CsInMo2O8 in P-3m1, no. 164 (uniaxial strain ∥ [11-20]: +1.2%) was studied in r²SCAN (remark: doubtful), where its electron effective mass m* equals 2.84 mₑ. Within vdW-DF2, ordered NaSe0.5S0.5 in P63mc, no. 186 is found to have an electron effective mass m* of 0.37 mₑ. Within r²SCAN, tetragonal tungsten bronze K0.6Li0.4NbO3 in P4/mbm, no. 127 ((110) in-plane biaxial strain of -1.5%) is found to have an electron effective mass m* of 0.55 mₑ. BaCa3O4 in Cmmm was studied in vdW-DF2, where its electron effective mass m* equals 0.60 mₑ. Au2F12Sr in P-4m2, no. 115 was studied in rev-vdW-DF2, where its electron effective mass m* equals 1.60 mₑ. Within GGA-PBEsol, Be3Mg2S4Se in Imm2, no. 44 is found to have an electron effective mass m* of 0.44 mₑ. Within r²SCAN, O7Si2VZr in C2, no. 5 (ferromagnetic order) is found to have an electron effective mass m* of 2.13 mₑ. Within LDA, Li2O6SeSi in R3, no. 146 is found to have an electron effective mass m* of 0.93 mₑ. C6H10O6 in C2 (at 6 GPa) was studied in rVV10 (remark: doubtful), where its electron effective mass m* equals 5.29 mₑ. Within r2SCAN+D3(BJ), C4H20Cl6Ir2O6 in P-1, no. 2 (uniaxial strain ∥ [100]: -1.5%) (remark: doubtful) is found to have an electron effective mass m* of 3.85 mₑ. BiO6Sr2Ta in C2/m, no. 12 (same cell size and shape as Ba2BiTaO6) was studied in GGA-PBEsol, where its electron effective mass m* equals 0.49 mₑ. Experimentally, O2Si (amorphous) has an electron mass of 0.5 m_e (film, tunnelling effective mass, thermally grown thin oxide, Fowler-Nordheim tunnelling). Within GGA-PBEsol, moganite (O2Si) (shear strain of +1.5% between the [010] and [001] directions) is found to have an electron effective mass m* of 0.50 mₑ. C2H6N4Se2 in P21/c (at 1.5 GPa) was studied in r2SCAN+D3(BJ)-ATM, where its electron effective mass m* equals 2.92 mₑ. Within LDA, ordered CdS0.5Se0.5 in P3m1, no. 156 (shear strain of +2.25% between the [11-20] and [1-100] directions) is found to have an electron effective mass m* of 0.07 mₑ. Within HSE06+D3, C22H12S4 in P-1 (at 4 GPa) is found to have an electron effective mass m* of 2.54 mₑ. As measured, Ar (solid, Fm-3m) at ambient pressure has an electron mass of 0.5 m_e (from Wannier series of Xe impurity, impurity exciton spectra). Within HSE06+D3, fcc Ar (pressurized to 3 GPa) is found to have an electron effective mass m* of 0.50 mₑ. Within r²SCAN, CdIn2O6Si in R3, no. 146 (R3-type order, 62% pairs of dissimilar atoms) is found to have an electron effective mass m* of 0.23 mₑ. C24H20Si in P-421c (-0.5% biaxial strain in the (110) plane) was studied in r2SCAN+D3(BJ)-ATM, where its electron effective mass m* equals 1.84 mₑ. Within MVS, InKSe in Cmcm, no. 63 is found to have an electron effective mass m* of 0.20 mₑ. Ag2GeMgTe4 in Ama2, no. 40 was studied in r²SCAN (remark: doubtful: the gap is so narrow that the bands may be inverted), where its electron effective mass m* equals 0.12 mₑ. Within vdW-DF-cx, BaSrHf2O6 in P4/mmm is found to have an electron effective mass m* of 0.46 mₑ. Within GGA-PBEsol, F6K2Sn in Fm-3m, no. 225 is found to have an electron effective mass m* of 0.69 mₑ. ordered Ba3Mo0.5W0.5O6 in R-3, no. 148 ((10-10) in-plane biaxial strain of -2%) was studied in r²SCAN (remark: doubtful), where its electron effective mass m* equals 1.62 mₑ. Within r2SCAN+D3(BJ), C2CaF6O6S2 in R-3, no. 148 ((0001) in-plane biaxial strain of +2.4%) is found to have an electron effective mass m* of 0.86 mₑ. Within mBJ, ordered Sn0.625Ge0.375O in I4mm, no. 107 is found to have an electron effective mass m* of 0.32 mₑ. Within GGA-PBEsol, stannite-type CuInMn2Se4 in I-42m, no. 121 (uniaxial strain ∥ [110]: -1%) is found to have an electron effective mass m* of 0.27 mₑ. Within HSE06+D3, PS2 in C2/m is found to have an electron effective mass m* of 0.48 mₑ. Within GGA-PBEsol, LiAcFeH6 in P3m1 is found to have an electron effective mass m* of 0.86 mₑ. Within rev-vdW-DF2, PdPtSe2O6 in P-1 (-3% uniaxial strain along [001]) (remark: doubtful: the k-points may have missed a band edge, or a crossing of bands) is found to have an electron effective mass m* of 1.63 mₑ. Within mBEEF, BrPPbSr in R3m, no. 160 (uniaxial strain ∥ [1-100]: +1.5%, transverse dimensions constant) is found to have an electron effective mass m* of 0.31 mₑ. Ag3AsS4 in Pmn21, no. 31 was studied in TASK, where its electron effective mass m* equals 0.27 mₑ. C20H17N3O3 in P1, no. 1 (pressurized to 1.5 GPa) was studied in rVV10 (remark: doubtful), where its electron effective mass m* equals 4.23 mₑ.